First-principles data

amorphous InGaZnO4 (cooled at 3 K/ps), O atom (of a hydroxyl; neighbours In at 2.22 Å (which has 6 O), In at 2.25 Å (6 O), Zn at 2.32 Å (5 O); H at 0.976 Å; 0.98 Å from the defect) at interstitial H (charge +1; as a hydroxyl; nearest metals Zn at 2.3 Å, In at 2.7 Å, In at 2.7 Å, In at 2.8 Å and Zn at 3.0 Å) by r2SCAN (remark: not checked against measurements; a learned potential made the glass; without the cell's charged background, about 0.2 eV higher per unit of positive charge; with the core hole its sign may differ) => initial-state O 1s binding-energy shift (relative to its element's mean in the defect-free film) 0.53 eV, initial-state O 1s binding-energy shift (relative to the same atom without the defect) 1.04 eV